Simulation summary

β-In0.5Al0.5GaO3/β-Al1.5In0.25Ga0.25O3 heterostructure, coherently strained to (001)-oriented β-Ga2O3 / a dielectric-dependent hybrid with spin–orbit coupling (remark: this method failed a lab check: barrier for holes) / hole barrier from the first layer into the second: 0.496 eV
LiI(110) with a ZnTe(110) overlayer, fit 2 / r2SCAN+rVV10 with HSE06 band edges / valence offset (film less substrate): 1.40 eV / conduction offset (film less substrate): -1.53 eV
Pm-3m TiIr3(100) on P63mc GaN(11-20) / r2SCAN+rVV10 with HSE06 band edges (remark: this method failed a lab check: a barrier's change between two metals on one substrate) / electron barrier: 1.40 eV / hole barrier: 1.80 eV
CoGa3(001)/AlSb(100) / r2SCAN+rVV10 (remark: this method failed a lab check: work of separation) / work of separation: 2.52 J/m²
vertical Bi2Se3/WSe2 heterostructure of monolayers / r2SCAN+rVV10 (remark: unreliable, as it has next to no gap) / binding energy: 15.3 meV/Å² / spacing: 3.45 Å
Th3SnO4 (P4/mmm, No. 123) / DFT-PBEsol / bulk modulus: 135 GPa
Yb(110)/cubic ZnS(110) / r2SCAN+rVV10 / shortest distance across: 2.69 Å / interface dipole: -1.51 eV
TiN(100)/Cr2AlC(10-10) / r2SCAN+rVV10 / work of separation: 1.26 J/m² / shortest distance across: 1.94 Å / contact potential: -1.63 eV
SrN2O6(110) with a MgF2(100) overlayer / r2SCAN+rVV10 with HSE06 band edges / valence offset (film less substrate): -1.68 eV / conduction offset (film less substrate): 2.17 eV
Pm-3m LuPd(110) on P-4m2 Si3Ge(112) [diamond structure (110)] / r2SCAN+rVV10 / shortest distance across: 2.54 Å / interface dipole: -1.38 eV
ZnPtF6(01-12)/WS2(0001) / r2SCAN+rVV10 / work of separation: 0.225 J/m² / shortest distance across: 2.80 Å / interface dipole: 1.16 eV
TiAl(101)/hexagonal GaN(11-20) interface / r2SCAN+rVV10 with HSE06 band edges (remark: this method failed a lab check: a barrier's change between two metals on one substrate) / electron barrier: 1.07 eV / hole barrier: 2.13 eV
Ia-3 In2O3(100) on Pbca HfO2(001) / r2SCAN+rVV10 with HSE06 band edges / valence offset (film less substrate): 0.750 eV / conduction offset (film less substrate): -2.66 eV
Zr6In2N (Fm-3m), (111) surface / DFT-r2SCAN / surface energy: 1.54 J/m2
tetragonal HfO2(001)/hexagonal BN(0001) / r2SCAN+rVV10 / work of separation: 0.329 J/m² / shortest distance across: 2.92 Å / interface dipole: 0.143 eV
I4/mmm TiAl3(112) on P63mc AlN(11-20) / r2SCAN+rVV10 / shortest distance across: 1.98 Å / interface dipole: 0.735 eV
LiPb(11-20)/hexagonal BN(0001) / r2SCAN+rVV10 / shortest distance across: 3.63 Å / interface dipole: 0.414 eV
ZrO2 with a Pt3Ta overlayer / DFT-r2SCAN (remark: a learned potential made the glass; this method failed a lab check: effective work function on HfO₂) / effective work function: 4.58 eV
Fm-3m NaF(100) on Pa-3 PtP2(110) / r2SCAN+rVV10 / work of separation: 0.281 J/m² / shortest distance across: 2.26 Å / interface dipole: -1.37 eV
TaN(11-20) [P-62m]/tetragonal PbTiO3(100) interface / r2SCAN+rVV10 with HSE06 band edges (remark: this method failed a lab check: a barrier's change between two metals on one substrate) / electron barrier: 0.819 eV / hole barrier: 2.04 eV
Be2C(111) with a SiC(111)B [F-43m] overlayer / r2SCAN+rVV10 with HSE06 band edges / valence offset (film less substrate): -2.03 eV / conduction offset (film less substrate): -1.72 eV
Ba2ZnO3(010) with a BaSnO3(110) overlayer, fit 2 / r2SCAN+rVV10 with HSE06 band edges / valence offset (film less substrate): -2.05 eV / conduction offset (film less substrate): -3.94 eV
Ba4PbTi3O12 (Imm2, No. 44), partner: Ag(001) / r2SCAN+rVV10 / work of adhesion to Ag(001) by r2SCAN+rVV10: 1.54 J/m² / wetting ratio with Ag(001) by r2SCAN+rVV10: 0.60
SrTiO3/NaSbO3 heterostructure, coherently strained to (001)-oriented LaAl0.75Ga0.25O3 / a dielectric-dependent hybrid with spin–orbit coupling / hole barrier from the first layer into the second: 1.20 eV / computed first layer's gap: 3.66 eV / computed second layer's gap: 3.94 eV